According to HSE06 on r2SCAN geometries, an In atom (bonded to 6 O; 3.05 Å from the defect) at interstitial H (charge -1; as H on metal; nearest metals Zn at 1.7 Å, In at 2.0 Å, In at 3.0 Å, Zn at 3.1 Å and In at 3.5 Å) in amorphous phase of In-Ga-Zn-O with 5:1:3 cation stoichiometry (remark: such values missed their lab check, which had only other elements; a learned potential made the glass; usually not the lowest form at this charge) has a ¹¹⁵In C_Q of 73 MHz.

According to scalar-relativistic PBE0, the Sr–Hf pair (neutral atoms, isolated) (lowest electronic state found, relative to the separated-atom limit) (remark: not checked against measurements; lacks spin-orbit coupling, which matters here) has a V(r = 1.8 Å) of 9.159 eV, a V(r = 2 Å) of 4.312 eV, a V(r = 2.2 Å) of 2.055 eV, a V(r = 2.4 Å) of 0.989 eV, a V(r = 2.6 Å) of 0.273 eV and a V(r = 2.8 Å) of -0.135 eV.

At the r2SCAN+rVV10 level, coherently strained Al on Mg(0001) shows an ε = (a∥ − a0)/a0, with a0 from the film's own fcc (111) of 12.6 %.

According to r2SCAN+rVV10, one In atom on a substrate-free 1T-PtSe₂ single layer with an isolated Se vacancy in the upper atomic plane of Se (initial adsorption site, atom arriving from below) has a Bader effective charge of In, positive for electron loss of 0.64 e, a μ_In (Hirshfeld) of 0.00 μ_B, a total spin moment of the cell of 1 μ_B, a d_min(In–Se) of 2.93 Å and a d_min(In–Pt) of 3.20 Å.

At the PBEsol on rescaled r2SCAN geometries level, interstitial B in TaN in P-6m2 (most stable site, B taken from α-rhombohedral B) (remark: not checked against measurements) shows a solution energy E_sol excluding zero-point energy of 5.06 eV.

At the PBEsol on HSE06 geometries level, the model's 2 Hf atoms bonded to five O in the amorphous Hf0.5Zr0.5O2 in a stack of Hf₀.₅Zr₀.₅O₂/SiO₂/(001) Si heterostructure (remark: atoms' shifts narrowly missed their lab check; one small model of the interface; the frozen core made Hf's shifts 21% too large in test molecules) shows a site-averaged Hf 4f XPS binding energy shift from the mean peak position inside the amorphous Hf₀.₅Zr₀.₅O₂ (initial-state approximation) of 0.15 eV, a minimum Hf 4f binding energy shift without final-state screening, measured from the average line inside the amorphous Hf₀.₅Zr₀.₅O₂ of -0.12 eV and a maximum initial-state Hf 4f core-level shift relative to the mean line inside the amorphous Hf₀.₅Zr₀.₅O₂ of 0.42 eV.

At the RPBE on r2SCAN geometries level, the O primary knock-on atom (PKA) in magnesia (MgO) in Fm-3m, cubic (PKA bonded to 6 Mg, 184-atom supercell, T = 0 K, recoil about 3° off [100] and 3° from the direction to a bonded neighbor, impact parameter 0.1 Å with the Mg atom 2.1 Å ahead, single trajectory at a PKA energy of 106 eV) (remark: not checked against measurements) shows a highest potential energy of any trajectory frame, referenced to the ideal crystal of 65.62 eV.

At the harmonic transition-state theory on r2SCAN+rVV10//rev-vdW-DF2 level, the surface reaction ZnF₂_ads → ZnF_ads + F_ads on single-crystal W(110) (remark: the same calculation in rev-vdW-DF2 missed its lab check on barriers; an adsorbate has partly split; no saddle, as the path falls straight to the products) shows a log10 k_fwd (s⁻¹) at 200 °C of 12.8, a log10 k_fwd (s⁻¹) at 300 °C of 12.7 and a log10 k_fwd (s⁻¹) at 400 °C of 12.6.

At the ωB97M-V//ωB97X-D3(BJ) level, the gas-phase DEA pathway of C₂F₅CN with C₂F₅⁻ as the ionic fragment and CN as the neutral fragment (parent molecule: pentafluoropropionitrile) (remark: not checked against measurements) shows an Eth (thermochemical, 0 K) of 3.04 eV.

At the r2SCAN+rVV10 level, layered hexagonal (held flat) AlN with Zn on 4.17% of the cation sites and Zr on 4.17% of the cation sites (stress-free, one quasi-random Al44Zn2Zr2N48 cell) shows an effective coordination number (ECN) of N of 4.6 and an average length of bonds to N of 1.956 Å.

According to scalar-relativistic r2SCAN, an isolated pair of neutral Ru and Xe atoms (lowest electronic state found, spin-unrestricted) has a ⟨S²⟩ value at R = 1.4 Å of 2.01, a ⟨S²⟩ value at R = 1.5 Å of 2.01, a ⟨S²⟩ value at R = 1.6 Å of 2.01, a ⟨S²⟩ value at R = 1.8 Å of 2.01, a ⟨S²⟩ value at R = 2 Å of 2.01 and a ⟨S²⟩ value at R = 2.2 Å of 2.01.

According to LDA, Be/F co-substituted anatase TiO₂ with 1 Be on the Ti sublattice and 2 F on the O sublattice per 16 f.u. (most favorable arrangement found, P1 symmetry, no external stress, a ≤ b in the ideal anatase frame) (remark: not checked against measurements) has a unit-cell edge length a of 3.736 Å, a cell parameter along the b axis of 3.740 Å, a cell parameter along the c axis of 9.433 Å, a formula-unit volume of 32.95 Å3 and a maximum deviation of the cell angles from 90° of 0.3 deg.

At the r2SCAN+rVV10//rev-vdW-DF2 level, solid Rh(hfac)(C2H4)2 (molecular crystal, space group Pnma, 4 formula units per primitive cell) (remark: the same calculation in rev-vdW-DF2 missed its lab check on differences between like compounds) shows a vibrationless sublimation energy Δ_subE at 0 K of 108.2 kJ/mol and a sublimation enthalpy ΔH_sub at 298 K of 102.7 kJ/mol.

According to ωB97X-D3(BJ), gaseous GeHI2 (name: diiodogermyl radical) has a R_Ge–H of 1.547 Å, a distance from central Ge to ligand I of 2.485 Å, a θ_H-Ge-I of 108 deg and an I–Ge–I valence angle of 110 deg.

At the rev-vdW-DF2 level, an adlayer of SiH on Ni-terminated δ-Ni2Si(100) (axes b < a < c) (1.05 nm² cell) (remark: lies above a mixture of thinner and denser layers in rev-vdW-DF2) shows a work function at an adsorbate density of 3.8 nm⁻² of 4.86 eV, a q_Bader per adsorbate (average, 3.8 nm⁻²) of 0.26 e, a work function at an adsorbate density of 5.7 nm⁻² of 4.68 eV and a q_Bader per adsorbate (average, 5.7 nm⁻²) of 0.25 e.

According to r2SCAN, an unsupported 0.62-nm-thick nanosheet with (111) faces, made of copper (Cu) in Fm-3m, cubic (slab of 3 atomic layers, ordered F adlayer (9 atoms/nm²) on the top surface, 300 K, transport along [1-21]) (remark: not checked against measurements) has a conductance per unit width in the ballistic limit (Fermi energy shifted by -0.2 eV) of 7.61 G₀/nm, a conductance per unit width in the ballistic limit (Fermi energy shifted by -0.1 eV) of 7.67 G₀/nm, a conductance per unit width in the ballistic limit (Fermi energy shifted by +0.1 eV) of 7.56 G₀/nm and a conductance per unit width in the ballistic limit (Fermi energy shifted by +0.2 eV) of 7.46 G₀/nm.

According to vdW-DF2, NH₃ adsorbed on Mo(110)-(2×1)-O with 0.5 ML O in threefold hollows (intact molecule, surface coverage 0.89 nm^-2) has a closest bonding distance of adsorbate N to surface Mo of 2.40 Å.

At the r2SCAN on r2SCAN+rVV10 geometries level, a C atom (bonded to 3 H and N; one of 2 alike) of intact adsorbed 1,3-dimethylimidazol-2-ylidene on bare TiN (100) substrate (adsorbed at an areal density of 0.86/nm²) (remark: the hole is probably overscreened in this small cell) shows a final-state Bader charge of C, including the core-hole charge of -0.83 e and a Bader electrons gained by the adsorbate upon core-hole creation (overestimates the charge transfer) of 0.67.

According to HSE06 ΔSCF on r2SCAN geometries, the In-vacancy pair (In_Hf–V_O) in m-hafnia (charge +1, on the O site with 3 Hf at 2.04 to 2.14 Å, atom: In with 6 O at 2.09 to 2.27 Å, part of the defect) (remark: such values missed their lab check, which had only other elements) has a ΔEB(In 3d) relative to In_Hf (q = -1) of 0.87 eV.

At the r2SCAN level, interstitial F in monoclinic ZrO2 in P21/c (net spin 1 μB at charge 0 and 0 μB at charge -1, in a metastable form at charge -1) (remark: such values missed their lab check) shows an effective mode energy in charge state 0, one-dimensional 0/-1 configuration coordinate of 30 meV, an energy released on relaxing charge state -1 from the equilibrium geometry of charge state 0 to its own of 1.65 eV, a dimensionless Huang–Rhys coupling constant S for the defect relaxing in charge state -1 from its charge 0 geometry of 44, an effective mode energy in charge state -1, one-dimensional 0/-1 configuration coordinate of 34 meV and an emission linewidth at 0 K for electron capture by the 0 charge state of 0.63 eV.

At the RPBE + defect scattering theory level, a Sb-on-Si substitution in cobalt disilicide (CoSi₂) in Fm-3m, cubic (remark: not checked against measurements) shows a residual resistivity per atomic percent in the dilute limit of 1.05 μΩ cm per at.%.

According to TASK, oxygen vacancy near the a-HfO₂/a-InGaZn₄O₇ interface (interface 1, depth 4.0 Å into a-InGaZn₄O₇, CN(In) = 1, CN(Zn) = 3) (remark: one site in one model; a metastable level in HSE06; not converged with the cell's size; the same calculation in HSE06 missed its lab check) has a thermodynamic transition level ε(+1/0) relative to the valence band maximum of amorphous InGaZn₄O₇ of 1.07 eV.

According to r2SCAN, an O atom (bonded to 2 In and 2 Zn; 3.49 Å from the defect) at interstitial H (charge -1; as H on metal; nearest metals Zn at 1.6 Å, Zn at 1.8 Å, Zn at 2.3 Å, Zn at 3.1 Å and In at 3.3 Å) in amorphous oxide of In and Zn in the atomic ratio 1:2 (remark: not checked against measurements; a learned potential made the glass; usually not the lowest form at this charge; includes a lasting rearrangement of the glass; without the cell's charged background, about 0.2 eV higher per unit of positive charge; with the core hole its sign may differ) has an initial-state oxygen 1s core-electron binding energy minus its mean value in the film without defects of -0.31 eV and an initial-state oxygen 1s core-electron binding energy minus that of the same atom without the defect of -0.03 eV.

According to r2SCAN+rVV10//rev-vdW-DF2, the reaction Ni(CH3CH(CH2)CH3)(tmeda)Cl* + H* → Ni(tmeda)Cl* + CH3CH(CH3)CH3* on Al/Ni-terminated NiAl(110) (tmeda: tetramethylethylenediamine) (remark: this method puts whole depositions too far uphill) has a reaction energy at infinite separation of the adsorbed species of -1.44 eV.

According to optB88-vdW//r2SCAN+rVV10, the reaction [C5H9O2]* + MoO2Cl2 → Cl* + [C5H9O2]MoO2Cl at a full inhibitor layer of pivalic acid (bound by tBuCOOH + OH* → C5H9O2* + H2O; 3.6 per nm²), less one molecule per cell, on amorphous Al₂O₃ surface bearing 7.2 OH groups per nm² (in-plane cell area 1.11 nm²) (remark: not checked against measurements; one patch of a glass that a learned potential made; the slab has a lower form) has an overall reaction energy, separated reactants to separated products of 1.37 eV.

At the r2SCAN+rVV10 level, the reaction O-H* + Ge2H6 → O-GeH2(GeH3)* + H2 on methylated amorphous SiO₂ as a model for SiOCH, with 2.8 Si–CH₃ nm⁻² and 1.4 OH nm⁻² (in-plane cell area 1.45 nm²) (remark: one patch of a glass that a learned potential made; the slab may have a lower form) shows a Ge–O bond length of the newly formed bond in the product of 1.79 Å.

According to scalar-relativistic LDA, the Cd–I pair (neutral atoms, isolated) (lowest electronic state found, head-on collision, vs. center-of-mass energy) (remark: not checked against measurements) has a distance of closest approach at 1 eV of 2.077 Å, a distance of closest approach at 3 eV of 1.965 Å, a distance of closest approach at 10 eV of 1.760 Å, a distance of closest approach at 30 eV of 1.518 Å, a distance of closest approach at 100 eV of 1.236 Å and a distance of closest approach at 300 eV of 0.991 Å.

At the LC-ωPBE-D3(BJ)/SMD//B3LYP-D4 level, the Si–Cl cleavage step in the wet etching of SiO₂ containing residual Cl by aqueous HF₂⁻ (cluster model Si(OSiH₃)₂(OH)-Cl) (1 M etchant, +3 explicit H2O, direct reaction, no adduct formed) (remark: this method missed its lab check) shows a maximum Gibbs energy rise from the reactants or any minimum to a later transition state at 25 °C of 46.3 kJ/mol and a log10 k (Eyring, per bond, k in s⁻¹, 25 °C, 1 M etchant) of 4.7.

According to HSE06 on r2SCAN geometries, an O atom (neighbours Ga at 1.83 Å (which has 4 O), Ga at 1.87 Å (4 O), Zn at 1.97 Å (4 O); 2.59 Å from the defect) at interstitial H (charge 0; as H on metal; nearest metals Zn at 1.9 Å, Ga at 2.7 Å, Ga at 3.0 Å, Ga at 3.2 Å and Zn at 3.4 Å) in amorphous In-Ga-Zn oxide (In:Ga:Zn = 1:2:1) (remark: a learned potential made the glass; the structure isn't a minimum in HSE06; this form is never the stable one in HSE06) has a contact hyperfine parameter for O-17 of -32.5 MHz, a ¹⁷O HFC tensor principal value of least magnitude of -26.2 MHz, an intermediate-magnitude principal value of the ¹⁷O hyperfine tensor of -26.5 MHz and a ¹⁷O hyperfine coupling Azz (largest-magnitude principal value) of -44.6 MHz.

At the HSE06 ΔSCF on r2SCAN+rVV10 geometries level, a surface O atom (bonded to 6 La; 2.0 Å below the adsorbate-free surface's top heavy atom) beside the adsorbed product of the step MoO2Cl2 → MoO2Cl* + Cl* on adsorbate-free hexagonal La₂O₃(0001) (adsorbed at an areal density of 0.83/nm²) (remark: its lab check passed, but had no case like this; the product may have lower forms; a little less sure, as it converged slowly) shows an EB(O 1s) (adsorbate-free surface E_vac = 0, calibrated to one experimental line) of 532.73 eV.

At the optB88-vdW//r2SCAN+rVV10 level, the reaction [C2H5O]* + Hf(NMe2)4 → NMe2* + [C2H5O]Hf(NMe2)3 (Hf(NMe2)4 = tetrakis(dimethylamido)hafnium) at a full inhibitor layer of ethanol (bound by EtOH + OH* → C2H5O* + H2O; 3.4 per nm²), less one molecule per cell, on amorphous MoO₃ with 4.1 OH/nm² (model of the native oxide on Mo) (in-plane cell area 1.46 nm²) (remark: not checked against measurements; a higher saddle may lie on the way; from a constrained structure, not a true saddle; one patch of a glass that a learned potential made) shows a TS energy relative to separated reactants of -1.90 eV.

According to r2SCAN on r2SCAN+rVV10 geometries, a C atom (in C9H15Pt; bonded to 3 H and Pt; one of 3 alike) of the adsorbed product of the step Pt(MeCp)Me3 → C9H15Pt* + H* (Pt(MeCp)Me3 dissociates at a C-H bond of the ring's methyl) on Ru(0001)-(2×2) with 0.25 ML of O in hcp sites (adsorbed at an areal density of 0.99/nm²) (remark: the product may have lower forms; a charge-transfer final state, so the main line may lie higher) has a final-state Bader charge of C, including the core-hole charge of -1.04 e and a Bader electrons gained by the adsorbate upon core-hole creation (overestimates the charge transfer) of 0.65.